{"formula": "the reaction NH2* + O* → NH* + OH* on Al/Sc-terminated Al3Sc(111)", "xc": "harmonic transition-state theory on rev-vdW-DF2", "remark": "this method missed its lab check on barriers", "log10 of the forward rate constant in s⁻¹ (200 °C, per site at unit coverages)": 3.4, "log10 of the forward rate constant in s⁻¹ (300 °C, per site at unit coverages)": 5.0, "log10 of the forward rate constant in s⁻¹ (400 °C, per site at unit coverages)": 6.2, "log10 of the backward rate constant in s⁻¹ (300 °C, per site at unit coverages)": 9.2}